Computed values

r2SCAN run on Ta2N (space group P-31m), Mn on Ta's site (remark: not checked against measurements) finished: dissolution energy of Mn with elemental bulk Mn and Ta as reference states = 1.22 eV
binary-encounter-Bethe (BEB) theory on Hartree-Fock orbitals with an ωB97M-V threshold run on gaseous V(O)H2, name: dihydridooxovanadium (remark: not checked against measurements; its ionization threshold is unsure; Hartree-Fock's electronic state may differ from DFT's) finished: electron-impact TICS at 10 eV = 0.0718 Å², electron-impact TICS at 12 eV = 0.393 Å², electron-impact TICS at 15 eV = 1.14 Å², electron-impact TICS at 20 eV = 2.58 Å², electron-impact TICS at 30 eV = 4.38 Å², electron-impact TICS at 50 eV = 5.72 Å²
ωB97M-V/SMD//B3LYP-D4 with 12 explicit outer waters run on [Ru(NH₃)₃(OH)(H₂O)₂]²⁺ dissolved in water, octahedrally coordinated, doublet spin state finished: net intrinsic atomic orbital charge of the outer-sphere water molecules = 0.31 e
r²SCAN with HSE06 band edges run on ordered Sc₀.₁₂₅Al₀.₈₇₅N (space group Cm), Crᵢ defect, ordered phase of the alloy (remark: a lower state may be missing; less sure for a partly filled d or f shell; an unsure finite-size correction; the host's gap may be too narrow) finished: (+3/+2) triple donor level above the valence band = 2.49 eV, (+3/+2) triple donor level below the conduction band = 2.86 eV, (+2/+1) double donor level above the valence band = 3.21 eV, (+2/+1) double donor level below the conduction band = 2.13 eV